* polar o-Hf0.5Zr0.5O2 with 3.12% of the cations replaced by Ba and 1.56% of the O sites left vacant as compensation, (001) film, in-plane biaxial strain +1%, a single quasi-random Zr16Hf15BaO63 configuration: r2SCAN+rVV10 mean Bader net atomic charge on barium 1.53 e, mean Bader net atomic charge on hafnium 2.73 e, mean Bader net atomic charge on zirconium 2.68 e, mean Bader net atomic charge on oxygen -1.36 e